An H atom (of a hydroxyl; nearest O at 0.991 and 1.74 Å; its O has Zn at 2.07 Å (which has 4 O), In at 2.17 Å (6 O), In at 2.29 Å (6 O)) at interstitial H (charge -1; as a hydroxyl; nearest metals In at 2.5 Å, In at 2.5 Å, In at 2.8 Å, Zn at 2.8 Å and In at 3.0 Å) in InGaZnO4 (amorphous, quench rate = 270 K/ps) was studied in LAK on r²SCAN geometries (remark: such values missed their lab check, which had only other elements; a learned potential made the glass; metals trap two of the electrons, and in HSE06 such forms are almost never as stable as charge +1), where its C_Q(²H) equals 0.211 MHz and its quadrupolar asymmetry equals 0.04. the C40 VSi2(0001)/O/C40 VSi2(0001) junction with 2.8 O atoms/nm² (lower layer first, close-packed rows parallel) was studied in r2SCAN meta-GGA (remark: this method missed its lab check; an idealized interface), where its work of separation at the weakest cut equals 2.77 J m⁻².